1. C₁₀H₁₃N₅O₄ (P2₁): r2SCAN+rVV10 effective mass of electrons 17.00 m₀
2. SrZnTi₂O₆ (C2/c): DFT (r2SCAN) effective mass of electrons 4.40 m₀
3. CdAuO₂ (P1̄): DFT (r2SCAN) effective mass of electrons 0.41 m₀
4. C₆H₁₀N₄O (P1̄): r2SCAN+rVV10 effective mass of electrons 8.90 m₀
5. kesterite Cu₂ZnGeS₄: DFT (r2SCAN) effective mass of electrons 0.22 m₀
6. Cs₂RbAg₃P₂ (R3̄m): r2SCAN+rVV10 effective mass of electrons 0.52 m₀
7. Sr₂As₆O₁₁ (P1): DFT (r2SCAN) effective mass of electrons 2.80 m₀
8. RbHg₂BSe₄ (I222): r2SCAN+rVV10 effective mass of electrons 0.17 m₀